DFT results

| Compound | System | Theory | Remark | Mean tilt of the tails from the surface normal [degrees] |
|---|---|---|---|---|
| unmodified MgO (100) surface | ordered monolayer of the thiol C18H38S (R-SH → RS* + H*, R = octadecyl, H* on a surface anion), areal density 4.55 nm⁻², 2-molecule supercell | rev-vdW-DF2 | this kind of calculation missed its lab check; such tilts were far too large; protons moved, so the layer isn't quite the equation's product | 40 |